DFT results

| Compound | Symmetry | System | Functional | Result |
|---|---|---|---|---|
| Os₂ReU₂ | Cmcm | without spin polarization | r²SCAN | incompressibility 240 GPa |
| HfClF3 | C2/m | - | HSE06 | computed energy gap 5.76 eV |
| silica (SiO₂) | Fd-3m | - | HSE06 | net magnetization 0.00 μB/atom |
| Mn3Fe3BP2 | P-62m | - | r²SCAN | E_f -0.45 eV per atom |
| RaThF6 | R-3m | - | r2SCAN+rVV10 | computed energy gap 6.81 eV |
| Co₈Fe₁₄TiZr₆ | Fm-3m | - | r²SCAN | E_f -0.18 eV per atom |
| CrAlO₄H₂ | P-3m1 | - | r2SCAN+rVV10 | E_f -2.23 eV per atom |
| MnTiSb | P4/nmm | - | r²SCAN | net magnetization 0.00 μB/atom |
| Pt₂GdB | P6₂22 | - | r²SCAN | maximum local moment m_max 7.06 μB; magnetization 1.26 T; modulus of the electron spin polarization P(EF) 22 %; energy change from FM to the most stable non-FM ordering 11 meV per magnetic atom |
| Mn₂MgP₂ | P-4m2 | - | r2SCAN+rVV10 | average volume per atom 19.3 Å³ per atom |
| Cu₂EuTlO₄ | P2/m | - | r²SCAN | E_f -1.39 eV per atom |
| Rb2MgSe2 | Ibam | - | r2SCAN+rVV10 | mass density 3.54 g/cm^3; energy relative to competing phases -34 meV per atom; E_coh 3.24 eV per atom |